{"compound": "AlInO3", "space_group": "R32, #155", "method": "PBE+D3", "volume [Å³/atom]": 10.8}
{"compound": "V3PdZn8", "space_group": "P4/mmm", "method": "DFT-PBEsol", "remark": "not the ground state; doubtful", "density of states within about 0.4 eV of the Fermi level [states/eV per atom]": 0.653, "spin polarisation near the Fermi level [%]": 14.28, "largest spin moment on one atom [μB]": 1.541}
{"compound": "Al2In3As3P2", "space_group": "R3m, #160", "method": "DFT-PBE", "density [g/cm³]": 4.403, "mean distance to the nearest neighbour [Å]": 2.518, "lattice constant a [Å]": 4.176, "lattice constant c [Å]": 51.33, "mean distance from the P site to its 4 nearest neighbours [Å]": 2.522}
{"compound": "SnGeSe2", "system": "freestanding sheet, +4.8% biaxial strain in its plane", "method": "DFT-PBEsol", "remark": "doubtful", "ionization potential [eV]": 5.24}
{"compound": "AlZn", "space_group": "Cm, #8", "method": "DFT-PBE", "density of states within about 0.2 eV of the Fermi level [states/eV per atom]": 0.319}
{"compound": "rock-salt AlN", "system": "+1% biaxial strain in the (111) plane", "method": "GW (G0W0@PBE)", "calculated band gap [eV]": 5.75, "experiment": "unstrained AlN (P63mc): band gap = 6.1 eV (direct)"}
{"compound": "NbHf5C6", "space_group": "C2/m, #12", "system": "+2% biaxial strain in the (001) plane, other dimensions held", "method": "DFT (r2SCAN)", "density of states within about 0.4 eV of the Fermi level [states/eV per atom]": 0.165, "mean in-plane stress, positive in tension [GPa]": 12.12}
{"compound": "SnZrSe2Te2", "system": "freestanding sheet, +4.8% uniaxial strain along a shortest lattice vector", "method": "DFT-PBE", "density of states within about 0.2 eV of the Fermi level [states/eV per atom]": 0.330}
{"compound": "PbLi2NP", "space_group": "P4/mmm, #123", "method": "PET-OMAD-S (machine-learned potential)", "lowest optical phonon at the zone centre (negative if imaginary) [cm⁻¹]": -107.2}
{"compound": "AlIn2Sb3", "space_group": "I-4m2, #119", "method": "HSE06@PBE", "calculated band gap [eV]": 0.87}
{"compound": "Al5GaAs6", "space_group": "P3m1, #156", "method": "DFT-PBEsol", "volume [Å³/atom]": 22.9}
{"compound": "Mg4CdS4Te", "space_group": "R3m, #160", "system": "-1% biaxial strain in the (0001) plane", "method": "PET-OMAD-S+D3(BJ) (machine-learned potential)", "energy relative to the unstrained cell [meV/atom]": 1.240, "mean in-plane stress, positive in tension [GPa]": -0.835}
{"compound": "Tl3Al", "space_group": "P4/mmm", "method": "DFT-PBE", "density of states within about 0.2 eV of the Fermi level [states/eV per atom]": 0.447}
{"compound": "Sb2O2ClBr", "system": "freestanding sheet, +4.8% uniaxial strain in its plane, at right angles to a shortest lattice vector, other dimensions held", "method": "DFT-PBEsol", "electron effective mass [m_e]": 0.29}
{"compound": "ilmenite-type SnMnO3", "space_group": "R-3, #148", "system": "-3% biaxial strain in the (0001) plane", "method": "PET-OMat-S (machine-learned potential)", "energy relative to the unstrained cell [meV/atom]": 21.60, "mean in-plane stress, positive in tension [GPa]": -9.430}
{"compound": "HgZnI4", "space_group": "P-4m2, #115", "system": "-2.4% biaxial strain in the (001) plane", "method": "PBE+D3(BJ)", "lattice constant a [Å]": 4.156, "lattice constant c [Å]": 12.86, "density [g/cm³]": 5.785, "mean distance to the nearest neighbour [Å]": 2.727, "shortest distance from Zn to its first shell of neighbours [Å]": 2.634, "longest distance from Zn to its first shell of neighbours [Å]": 2.634}